Relaxed structures from a DFT study of interstitial K in Zn4SeS3 (P-43m)

They can include metastable forms and reference structures, such as a clean host or a free molecule. Learned potentials proposed many of the starting structures, and made any amorphous part.

A periodic cell (KS18Se6Zn24, charge -3), relaxed in HSE06:
49
Lattice="-5.4591 -5.4591 5.4591 -5.4591 5.4591 5.4591 -5.4591 0 -10.9182" pbc="T T T"
Zn -6.851 -1.398 -9.488
Zn -6.899 1.401 -7.013
Zn -9.563 -1.353 -6.713
S -8.115 2.867 -5.668
Se -5.384 0.186 -5.522
S -8.238 -2.325 -5.152
Zn -9.471 1.68 -4.248
Zn -6.794 -1.062 -4
Zn -4.046 1.375 -3.885
S -11.523 -3.294 -3.483
Zn -11.913 -1.049 -3.413
Zn -9.299 -3.086 -3.219
S -5.529 -2.618 -2.723
S -2.774 -0.119 -2.655
S -8.147 0.368 -2.716
S -10.895 2.745 -2.679
S -5.482 2.702 -2.643
Zn -10.611 0.338 -2.086
Zn -7.175 -3.858 -1.546
Zn -9.524 4.153 -1.485
Zn -4.132 -1.423 -1.309
Zn -9.064 -1.768 -1.232
Zn -6.871 1.517 -1.222
K -13.328 0.598 -0.708
S -8.302 2.811 0.045
Se -5.569 -0.063 0.077
Se -10.509 -0.246 0.29
S -7.923 -2.85 0.507
Zn -4.022 1.361 1.321
Zn -6.888 4.125 1.348
Zn -12.272 -1.488 1.447
Zn -9.494 1.483 1.564
Zn -6.769 -1.343 1.764
S -13.677 -0.017 2.565
S -5.685 2.528 2.553
S -2.847 -0.107 2.731
S -5.413 -2.805 2.943
S -8.237 0.033 2.912
Zn -4.364 3.886 3.804
Zn -6.905 -4.185 4.186
Zn -9.615 -1.385 4.171
Zn -6.955 1.451 4.173
S -8.318 -2.817 5.32
Se -11.145 0.105 5.294
Se -5.433 5.277 5.394
Se -5.467 0.158 5.462
S -8.29 2.739 5.554
Zn -9.711 1.377 6.82
S -8.683 -0.452 7.641

A periodic cell (KS18Se6Zn24, charge -2, net moment 1 μB), relaxed in HSE06:
49
Lattice="-5.4591 -5.4591 5.4591 -5.4591 5.4591 5.4591 -5.4591 0 -10.9182" pbc="T T T"
Zn -6.953 1.405 -6.87
Zn -9.535 -1.298 -6.784
Se -5.307 0.198 -5.547
S -8.264 2.723 -5.48
Se -10.942 5.368 -5.416
S -8.203 -2.169 -5.199
Zn -6.651 -1.045 -3.996
Zn -9.563 1.459 -3.983
Zn -12.313 4.024 -4.002
Zn -9.164 -2.914 -3.24
S -11.396 -2.921 -3.067
S -5.449 -2.685 -2.79
S -2.731 -0.105 -2.66
S -8.059 0.233 -2.636
S -5.386 2.648 -2.629
S -11.019 2.691 -2.608
Zn -11.358 0.185 -2.341
Zn -7.293 -3.718 -1.683
Zn -9.533 4.048 -1.467
Zn -4.1 -1.462 -1.355
Zn -8.892 -1.604 -1.235
Zn -6.823 1.508 -1.219
K -13.502 0.614 -0.151
Se -10.656 -0.365 0.019
Se -5.479 -0.055 0.067
S -8.261 2.767 0.056
S -7.862 -2.804 0.479
Zn -6.863 4.136 1.325
Zn -9.573 1.36 1.363
Zn -4.028 1.376 1.358
Zn -9.421 -4.075 1.523
Zn -12.235 -1.632 1.475
Zn -6.697 -1.329 1.736
S -5.567 2.651 2.595
S -13.58 -0.181 2.678
S -2.79 -0.027 2.715
S -8.235 0.053 2.793
S -5.362 -2.796 2.93
Zn -4.294 3.938 3.973
Zn -6.848 -4.181 4.122
Zn -9.629 -1.295 4.09
Zn -6.966 1.502 4.064
S -8.328 -2.794 5.275
Se -11.082 0.132 5.334
Se -5.549 0.124 5.407
S -8.261 2.726 5.536
Zn -7.031 -1.422 6.58
Zn -9.64 1.348 6.836
S -8.369 -0.184 8.022

A periodic cell (KS18Se6Zn24, charge +1), relaxed in DD-RSH-CAM:
49
Lattice="-5.4591 -5.4591 5.4591 -5.4591 5.4591 5.4591 -5.4591 0 -10.9182" pbc="T T T"
Zn -6.886 1.358 -6.841
S -8.185 -2.672 -5.462
Se -10.921 -0.002 -5.451
Se -5.451 -0.002 -5.471
S -8.184 2.695 -5.459
Zn -6.828 -1.387 -4.055
Zn -9.484 1.356 -4.081
Zn -9.709 -3.879 -3.914
S -10.812 2.846 -2.851
S -8.168 -0.008 -2.735
S -2.714 -0.028 -2.743
S -11.016 -2.614 -2.613
S -5.348 2.608 -2.625
Zn -12.124 1.571 -1.563
Zn -6.816 -4.028 -1.376
Zn -9.444 -1.386 -1.368
Zn -4.054 -1.406 -1.419
Zn -6.864 1.344 -1.355
Zn -9.476 4.095 -1.382
S -8.169 -2.739 0.015
Se -5.456 -0.056 -0.001
K -13.644 0 -0.002
Se -10.81 0.032 0.014
Se -0.1 0.03 -0.018
S -8.188 2.722 -0.026
Zn -6.881 4.068 1.349
Zn -9.473 -4.108 1.372
Zn -6.856 -1.406 1.418
Zn -1.467 -1.385 1.368
Zn -4.047 1.344 1.352
Zn -9.464 1.435 1.442
Zn -12.093 -1.526 1.575
S -5.563 2.608 2.622
S -5.462 -2.726 2.735
S -8.199 -0.03 2.739
S -2.743 -0.007 2.733
S -10.905 2.734 2.721
S -13.614 0.036 2.772
Zn -4.275 3.906 3.907
Zn -6.904 -4.027 4.012
Zn -9.487 -1.395 4.11
Zn -4.084 -1.386 4.052
Zn -6.899 1.349 4.082
S -8.199 2.719 5.441
S -8.179 -2.74 5.482
Se -10.914 -0.004 5.457
Zn -6.895 -1.363 6.839
Zn -9.552 1.429 6.834
S -8.216 0.033 8.145

A periodic cell (KS18Se6Zn24, net moment 1 μB), relaxed in DD-RSH-CAM with forces of up to 0.13 eV/Å left:
49
Lattice="-5.4591 -5.4591 5.4591 -5.4591 5.4591 5.4591 -5.4591 0 -10.9182" pbc="T T T"
S -8.006 -0.191 -8.23
Zn -9.472 -1.395 -6.87
Zn -6.884 1.33 -6.854
S -8.173 -2.746 -5.459
Se -5.453 -0.015 -5.446
Se -10.858 -0.185 -5.293
S -7.985 2.692 -5.286
Zn -12.19 3.962 -4.161
Zn -9.583 -4.049 -4.135
Zn -6.864 -1.405 -4.064
Zn -9.429 1.33 -4.068
Zn -12.334 -1.467 -3.923
S -5.436 -2.697 -2.76
S -10.889 2.626 -2.79
S -10.908 -2.795 -2.664
S -8.13 -0.021 -2.688
S -2.977 0.271 -2.671
Zn -9.582 4.014 -1.495
Zn -6.885 -3.965 -1.447
Zn -9.536 -1.359 -1.406
Zn -4.103 -1.353 -1.404
Zn -12.317 1.393 -1.4
Zn -6.861 1.429 -1.35
Zn -14.738 -1.471 -1.234
S -8.213 -2.644 0.017
Se -10.905 0.034 0.017
Se -5.453 0.028 0.037
S -8.202 2.772 -0.001
Zn -8 5.211 0.381
Zn -9.734 -3.81 1.389
Zn -6.847 -1.364 1.419
Zn -3.883 1.243 1.4
Zn -9.484 1.421 1.401
Zn -12.284 -1.275 1.491
K -6.372 3.88 2.237
S -5.426 -2.705 2.707
S -13.717 0.07 2.706
S -8.146 0.03 2.753
S -10.974 -2.578 2.867
S -4.754 2.067 3.343
Zn -6.88 -3.964 4.033
Zn -9.463 -1.336 4.126
Zn -6.742 1.211 4.196
S -8.117 2.738 5.342
Se -10.89 0.114 5.413
S -8.171 -2.715 5.518
Zn -9.469 1.469 6.806
S -8.218 0.011 8.201
Se -10.915 -0.023 10.778

A periodic cell (KS18Se6Zn24, charge -1), relaxed in DD-RSH-CAM with forces of up to 0.14 eV/Å left:
49
Lattice="-5.4591 -5.4591 5.4591 -5.4591 5.4591 5.4591 -5.4591 0 -10.9182" pbc="T T T"
Zn -6.851 1.394 -6.942
S -8.001 -2.451 -5.702
Se -5.36 0.066 -5.57
S -8.178 2.728 -5.534
Zn -6.651 -1.327 -4.079
Zn -9.447 1.401 -4.108
Zn -8.883 -2.826 -3.409
S -2.665 -0.089 -2.768
S -8.166 -0.005 -2.761
S -10.861 2.732 -2.819
S -11.086 -2.533 -2.706
S -5.232 2.493 -2.662
Zn -7.261 -3.837 -1.853
Zn -12.219 1.457 -1.519
Zn -3.97 -1.425 -1.374
Zn -6.849 1.379 -1.388
Zn -9.527 -1.353 -1.278
Zn -9.497 3.901 -1.333
Se -0.252 -0.08 -0.104
Se -5.44 -0.059 -0.019
S -8.152 -2.673 0.069
Se -10.949 0.018 0.073
S -8.192 2.568 0.09
K -13.941 0.283 0.607
Zn -9.349 -4.156 1.342
Zn -4.047 1.388 1.303
Zn -6.814 4.051 1.273
Zn -12.063 -1.769 1.446
Zn -6.826 -1.393 1.446
Zn -1.466 -1.442 1.391
Zn -9.491 1.32 1.516
S -5.507 2.633 2.627
S -2.744 0.039 2.661
S -10.796 2.766 2.733
S -5.462 -2.723 2.762
S -8.18 -0.072 2.806
S -13.179 -0.641 3.103
Zn -6.94 -4.023 4.012
Zn -4.103 -1.305 3.987
Zn -4.273 3.987 3.981
Zn -9.625 -1.349 4.136
Zn -6.889 1.4 4.063
S -8.214 -2.675 5.446
Se -11.031 0.135 5.383
Se -5.471 0.03 5.467
S -8.221 2.643 5.508
Zn -6.981 -1.286 6.849
Zn -9.619 1.338 6.866
S -8.284 0.036 8.272

A periodic cell (KS18Se6Zn24, charge -2, net moment 1 μB), relaxed in DD-RSH-CAM with forces of up to 0.15 eV/Å left:
49
Lattice="-5.4591 -5.4591 5.4591 -5.4591 5.4591 5.4591 -5.4591 0 -10.9182" pbc="T T T"
Zn -6.976 1.452 -6.871
Zn -9.484 -1.266 -6.77
Se -5.326 0.231 -5.551
S -8.334 2.716 -5.465
Se -10.863 -5.452 -5.369
S -8.222 -2.19 -5.159
Zn -6.665 -1.041 -3.988
Zn -12.251 4.068 -3.993
Zn -9.651 1.463 -3.926
Zn -9.119 -3.144 -3.229
S -11.357 -2.658 -2.907
S -5.439 -2.681 -2.787
S -2.735 -0.108 -2.652
S -8.102 0.206 -2.628
S -5.448 2.644 -2.624
S -11.085 2.697 -2.553
Zn -11.244 -0.122 -2.367
Zn -7.183 -3.798 -1.582
Zn -9.58 4.094 -1.525
Zn -4.104 -1.454 -1.339
Zn -8.825 -1.71 -1.249
Zn -6.878 1.493 -1.209
K -13.363 0.659 -0.296
Se -10.604 -0.446 0.045
S -8.301 2.81 0.025
Se -5.512 -0.053 0.075
S -7.831 -2.829 0.555
Zn -9.593 1.372 1.328
Zn -6.892 4.143 1.307
Zn -12.278 -1.643 1.435
Zn -4.068 1.389 1.361
Zn -9.45 -4.067 1.547
Zn -6.693 -1.31 1.784
S -13.609 -0.123 2.606
S -5.587 2.683 2.599
S -2.769 0.023 2.699
S -8.254 0.084 2.792
S -5.318 -2.775 2.945
Zn -9.652 -1.295 4.046
Zn -4.295 3.983 3.978
Zn -6.806 -4.194 4.09
Zn -6.982 1.526 4.069
S -8.366 -2.849 5.209
Se -11.071 0.14 5.332
Se -5.566 0.121 5.386
S -8.237 2.77 5.558
Zn -7.09 -1.47 6.457
Zn -9.612 1.374 6.84
S -8.372 -0.226 7.961

A periodic cell (KS18Se6Zn24, charge -3), relaxed in DD-RSH-CAM:
49
Lattice="-5.4591 -5.4591 5.4591 -5.4591 5.4591 5.4591 -5.4591 0 -10.9182" pbc="T T T"
Zn -6.846 -1.388 -9.476
Zn -6.891 1.392 -7.019
Zn -9.561 -1.362 -6.703
S -8.105 2.871 -5.683
Se -10.92 0.16 -5.451
Se -5.376 0.199 -5.516
S -8.203 -2.341 -5.174
Zn -9.474 1.7 -4.248
Zn -6.793 -1.055 -3.992
Zn -4.037 1.377 -3.872
S -11.526 -3.33 -3.512
Zn -11.917 -1.078 -3.431
Zn -9.296 -3.111 -3.251
S -5.536 -2.614 -2.719
S -8.163 0.373 -2.713
S -10.918 2.733 -2.659
S -2.764 -0.123 -2.64
S -5.483 2.697 -2.634
Zn -10.624 0.349 -2.079
Zn -7.194 -3.856 -1.545
Zn -9.532 4.159 -1.492
Zn -4.137 -1.424 -1.303
Zn -9.069 -1.76 -1.231
Zn -6.875 1.516 -1.211
K -13.33 0.569 -0.715
S -8.311 2.823 0.043
Se -5.569 -0.062 0.083
Se -10.509 -0.242 0.298
S -7.917 -2.839 0.519
Zn -4.01 1.371 1.317
Zn -6.884 4.133 1.343
Zn -12.269 -1.497 1.445
Zn -9.496 1.495 1.569
Zn -6.76 -1.334 1.784
S -13.685 -0.021 2.543
S -5.696 2.518 2.539
S -2.858 -0.105 2.735
S -8.241 0.045 2.917
S -5.409 -2.812 2.954
Zn -4.359 3.868 3.791
Zn -6.894 -4.189 4.202
Zn -9.619 -1.375 4.169
Zn -6.955 1.458 4.183
S -8.304 -2.794 5.32
Se -11.158 0.118 5.277
Se -5.414 5.256 5.392
S -8.285 2.751 5.564
Zn -9.722 1.385 6.81
S -8.688 -0.448 7.627

A periodic cell (KS18Se6Zn24, net moment 1 μB), relaxed in DD-RSH-CAM:
49
Lattice="-5.4591 -5.4591 5.4591 -5.4591 5.4591 5.4591 -5.4591 0 -10.9182" pbc="T T T"
Zn -6.841 -1.369 -9.532
S -8.174 0.035 -8.169
Zn -6.907 1.413 -6.787
Se -5.447 0.006 -5.465
Se -10.926 0.034 -5.412
S -8.186 2.746 -5.385
S -8.348 -2.553 -5.32
Zn -6.817 -1.372 -4.037
Zn -9.491 1.371 -4.006
Zn -9.675 -3.967 -3.894
S -2.703 -0.054 -2.733
S -8.147 -0.006 -2.693
S -10.844 2.756 -2.727
S -10.991 -2.66 -2.606
S -5.347 2.545 -2.571
Zn -13.036 2.231 -2.164
Zn -9.404 -1.449 -1.367
Zn -4.079 -1.404 -1.423
Zn -9.492 4.068 -1.378
Zn -6.872 1.326 -1.288
K -13.32 0.19 -0.2
S -8.119 -2.834 -0.006
Se -16.356 -0.005 -0.015
S -8.182 2.73 0.014
Se -5.452 -0.076 0.052
Se -10.614 -0.163 0.19
Zn -9.463 -4.116 1.393
Zn -6.908 -1.436 1.415
Zn -4.045 1.369 1.383
Zn -6.844 4.059 1.367
Zn -9.424 1.405 1.485
Zn -12.053 -1.565 1.579
S -5.515 -2.739 2.739
S -13.621 -0.032 2.707
S -5.559 2.607 2.669
S -10.906 2.717 2.718
S -8.153 -0.045 2.807
Zn -4.199 3.875 3.95
Zn -6.866 -4.103 4.041
Zn -4.147 -1.333 4.02
Zn -12.276 1.346 4.016
Zn -9.462 -1.445 4.115
Zn -6.898 1.369 4.124
Se -10.904 -0.03 5.425
S -8.192 2.769 5.433
S -8.145 -2.799 5.47
Zn -6.857 -1.42 6.837
Zn -9.581 1.463 6.801
S -8.361 -0.127 8.019

A periodic cell (KS18Se6Zn24, net moment 1 μB), relaxed in HSE06 with forces of up to 0.11 eV/Å left:
49
Lattice="-5.4591 -5.4591 5.4591 -5.4591 5.4591 5.4591 -5.4591 0 -10.9182" pbc="T T T"
Zn -6.827 1.406 -6.902
S -8.107 -2.452 -5.725
Se -5.41 -0.016 -5.514
S -8.147 2.713 -5.472
Zn -10.546 -2.905 -5.206
Zn -6.852 -1.332 -4.089
Zn -9.475 1.411 -4.078
K -8.684 -4.466 -3.816
S -2.716 -0.108 -2.768
S -10.874 2.726 -2.765
S -5.558 -2.781 -2.725
S -10.96 -2.658 -2.744
S -13.645 0.042 -2.67
S -8.194 0.004 -2.723
S -5.29 2.522 -2.707
Zn -9.553 -1.376 -1.406
Zn -4.099 -1.447 -1.43
Zn -6.858 1.384 -1.37
Zn -12.273 1.451 -1.424
Zn -9.502 3.871 -1.267
S -8.191 -2.758 -0.049
Se -5.465 -0.05 -0.017
Se -10.994 -0.03 0.055
S -8.209 2.53 0.163
Zn -9.419 -4.168 1.34
Zn -4.065 1.405 1.305
Zn -6.912 -1.402 1.355
Zn -6.83 3.962 1.384
Zn -12.166 -1.644 1.466
Zn -9.585 1.287 1.516
S -2.665 0.081 2.594
S -5.487 -2.704 2.666
S -5.42 2.67 2.723
S -8.206 -0.069 2.78
S -13.036 -0.696 3.378
Zn -4.095 -1.191 3.835
Zn -6.906 -4.098 3.972
Zn -6.89 1.416 4.035
Zn -4.057 4.016 4.042
Zn -9.553 -1.447 4.078
Zn -12.188 1.297 4.244
S -8.175 -2.73 5.434
Se -5.471 0.06 5.443
S -8.205 2.721 5.447
Se -5.483 5.418 5.371
Se -10.766 -0.057 5.63
Zn -6.827 4.038 6.806
Zn -6.943 -1.309 6.876
Zn -9.46 1.444 6.921

A periodic cell (KS18Se6Zn24, atomic moments summing to 0.6 μB), relaxed in r2SCAN:
49
Lattice="-5.4591 -5.4591 5.4591 -5.4591 5.4591 5.4591 -5.4591 0 -10.9182" pbc="T T T"
Zn -6.876 1.245 -7.043
S -8.792 2.068 -6.153
S -8.169 -2.701 -5.493
Se -5.507 0.049 -5.457
Zn -9.658 1.219 -4.169
Zn -9.511 -3.965 -4.056
Zn -6.883 -1.355 -4.078
S -8.223 0.024 -2.771
S -10.839 2.744 -2.817
S -10.953 -2.719 -2.721
S -5.448 -2.626 -2.739
S -13.649 -0.005 -2.716
S -2.724 0.044 -2.742
S -5.44 2.733 -2.657
Zn -12.278 1.463 -1.453
Zn -9.53 -1.367 -1.418
Zn -4.031 -1.342 -1.412
Zn -6.886 1.41 -1.408
Zn -9.554 4.139 -1.391
Zn -6.808 -3.823 -1.225
Se -10.867 0.101 -0.066
S -8.224 2.777 -0.062
Se -16.273 -0.031 -0.029
Se -5.507 -0.022 -0.032
S -8.238 -2.618 0.089
K -13.152 -1.619 0.969
Zn -6.954 4.125 1.31
Zn -9.548 -4.021 1.425
Zn -4.116 1.316 1.395
Zn -9.489 1.467 1.397
Zn -6.85 -1.359 1.456
Zn -11.286 -0.26 2.543
S -2.72 -0.179 2.541
S -5.628 2.706 2.532
S -5.451 -2.744 2.714
S -8.191 0.008 2.746
S -13.721 0.297 2.967
Zn -4.208 3.983 3.83
Zn -4.055 -1.393 4.018
Zn -6.825 1.376 4.02
Zn -6.809 -4.072 4.069
Zn -9.451 -1.43 4.149
Se -5.626 -0.183 5.419
S -8.175 2.695 5.375
S -8.213 -2.836 5.488
Se -10.895 0.042 5.506
Zn -6.799 3.975 6.719
Zn -6.964 -1.488 6.895
Zn -9.462 1.433 6.872

A periodic cell (KS18Se6Zn24, atomic moments summing to 0.6 μB), relaxed in r2SCAN:
49
Lattice="-5.4591 -5.4591 5.4591 -5.4591 5.4591 5.4591 -5.4591 0 -10.9182" pbc="T T T"
Zn -6.836 1.405 -6.906
S -8.098 -2.444 -5.739
Se -5.415 -0.011 -5.517
S -8.145 2.708 -5.468
Zn -10.544 -2.897 -5.202
Zn -6.849 -1.332 -4.089
Zn -9.477 1.407 -4.084
K -8.668 -4.431 -3.808
S -2.71 -0.099 -2.761
S -10.866 2.728 -2.763
S -5.547 -2.783 -2.727
S -10.966 -2.655 -2.736
S -13.636 0.038 -2.675
S -8.195 0.003 -2.727
S -5.29 2.522 -2.709
Zn -9.55 -1.384 -1.404
Zn -4.103 -1.437 -1.432
Zn -12.268 1.45 -1.43
Zn -6.853 1.371 -1.368
Zn -9.498 3.865 -1.256
S -8.191 -2.766 -0.052
Se -5.464 -0.053 -0.002
Se -10.988 -0.04 0.047
S -8.2 2.524 0.167
Zn -9.419 -4.169 1.341
Zn -4.07 1.399 1.32
Zn -6.919 -1.407 1.356
Zn -6.834 3.966 1.391
Zn -12.166 -1.645 1.473
Zn -9.581 1.28 1.505
S -2.675 0.074 2.602
S -5.492 -2.707 2.657
S -5.421 2.667 2.724
S -8.197 -0.063 2.78
S -13.046 -0.698 3.378
Zn -4.109 -1.201 3.836
Zn -6.902 -4.091 3.99
Zn -6.89 1.428 4.044
Zn -4.05 4.02 4.04
Zn -9.54 -1.451 4.074
Zn -12.189 1.292 4.229
S -8.191 -2.742 5.439
Se -5.472 0.064 5.435
S -8.211 2.734 5.45
Se -5.474 5.42 5.382
Se -10.774 -0.054 5.619
Zn -6.826 4.043 6.813
Zn -6.943 -1.324 6.862
Zn -9.463 1.439 6.916
